Calculated properties

When O vacancy in amorphous In–Zn–O with a cation ratio In:Zn of 1:1 (independent structural model 5 with 162 atoms) is calculated with DD-PBE0 (remark: a learned potential made the glass; not checked against measurements; corrected for the glass's own relaxation), the migration energy for long-range transport measured from the global-minimum site, charge state +2 is 1.18 eV.
We ran DD-PBE0 on hydrogen interstitial defect in amorphous In-Ga-Zn oxide of metal composition In:Ga:Zn = 1:4:1 (independent structural model 1 with 174 atoms) (remark: a learned potential made the glass; the activation energy is too high, to judge by measurements) and found that its migration energy for long-range transport measured from the global-minimum site, charge state +1 is 1.37 eV.
We ran HSE06 on H_i in a-InGaZnO4 (quench rate 270 K/ps) (independent structural model 1 with 168 atoms) (remark: a learned potential made the glass; the activation energy is too high, to judge by measurements) and found that its migration energy for long-range transport measured from the global-minimum site, charge state +1 is 1.45 eV.
When oxygen vacancy in amorphous indium–gallium–zinc oxide (In:Ga:Zn atomic ratio 1:3:2) (independent structural model 3 with 168 atoms) is calculated with HISS (remark: a learned potential made the glass; not checked against measurements), the migration energy for long-range transport measured from the global-minimum site, charge state +2 is 1.37 eV.
We ran r²SCAN on oxygen vacancy in amorphous indium–gallium–zinc oxide (In:Ga:Zn atomic ratio 4:2:3) (independent structural model 2 with 168 atoms) (remark: a learned potential made the glass; not checked against measurements) and found that its migration energy for long-range transport measured from the global-minimum site, charge state +2 is 1.14 eV.
When H at an interstitial site in amorphous Ga-Zn oxide (Ga:Zn = 1:5 at. ratio) (independent structural model 5 with 150 atoms) is calculated with HISS (remark: a learned potential made the glass; the activation energy is too high, to judge by measurements), the migration energy for long-range transport measured from the global-minimum site, charge state +1 is 1.38 eV.
When an O vacancy in amorphous Ga-Zn oxide (Ga:Zn = 1:1) (162-atom sample no. 2) is calculated with HISS (remark: a learned potential made the glass; not checked against measurements; corrected for the glass's own relaxation), the migration energy for long-range transport measured from the global-minimum site, charge state +2 is 2.12 eV.